Calculated properties

Compound, Symmetry, Case, Functional, Remark, Result
NiZnAs, P4/nmm, -, r2SCAN, -, lattice parameter along the a axis 3.943 angstrom; cell length c 5.528 angstrom
Hg2Zn3Cd5S4Se6, Cm, -, Stillinger-Weber (force field), -, shear modulus (VRH average) 29.94 GPa; VRH Young's modulus 77.50 GPa; Γ-point frequency of the computational cell's topmost phonon branch 418.5 cm-1; mixing enthalpy with respect to R3m HgZn4S2Se3 and R3m HgCd4S2Se3 7.892 meV per atom; VRH Poisson's ratio 0.294; polycrystalline P-wave velocity 4.189 km/s
Cu3TaSe2Te2, Cmm2, "Zn substituting for Cu (site 2 of 2), 1 in 12", PET-OMAD-S (machine-learned potential), -, ΔE_sub -0.18 eV
TaFe, Pm-3m, "(110) surface, 10.7 Å thick film", SCAN+rVV10, -, N(E) within ~0.2 eV of EF 0.778 states/eV per atom; spin polarization P close to the Fermi level 28.73 %; highest spin magnetic moment among all atomic sites 1.480 μ_B
Au2InSn3, P-6m2, "neutral Au vacancy (next to 2 Au and 6 Sn), 36-atom cell", WC, -, N(E) within ~0.4 eV of EF 0.459 states/eV per atom
SrTl2O2, R-3m, "two-dimensional crystal, 2-layer slab", LDA, -, calculated lowest direct band-gap energy E_dir 2.050 eV
cubic lithium sulfide, -, "neutral S vacancy, 48-atom supercell, S-rich conditions", PET-OMat-S (machine-learned potential), -, formation energy E_f 4.89 eV
Au5Cu, -, "slab model of the (100) surface, ca. 10 Å thick, outermost gold exchanged for zinc", r2SCAN, doubtful, N(E) within ~0.2 eV of EF 0.352 states/eV per atom
Pd12SnBiAs2, P2/m, -, BLYP, -, N(E) within ~0.4 eV of EF 0.564 states/eV per atom
Mo4AsP7, P1, -, PBEsol, -, N(E) within ~0.4 eV of EF 0.184 states/eV per atom; mixing enthalpy with respect to Cmc21 MoP2 and Cmc21 MoAs2 -0.610 meV per atom
CsMgBr3 (cesium magnesium bromide), P63/mmc, -, PBE0, -, calculated max. energy gap near EF 6.015 eV; calculated electronic gap between occupied and empty levels 6.015 eV
RbZnP, P-6m2, "substitutional Te on the P site, sublattice concentration 1/12", r2SCAN+D3(BJ), doubtful, ΔE_sub 0.27 eV
Hf7PdN8, Cm, two dopants in close proximity, r2SCAN, doubtful, pair interaction energy (negative = attractive) -0.576 eV
Nb3Ga2C, P4132, -, PET-OMAD-S (machine-learned potential), without LO-TO splitting, highest phonon wavenumber at q = 0 (without LO–TO splitting) 668 cm-1
InAlSb2, Cm, "Pb substituting for In, 1 in 9", r2SCAN, -, N(E) within ~0.4 eV of EF 0.378 states/eV per atom
Co4PtNi, Pmm2, -, BEEF-vdW, -, N(E) within ~0.4 eV of EF 1.083 states/eV per atom; spin polarization P close to the Fermi level -64.24 %; highest spin magnetic moment among all atomic sites 1.739 μ_B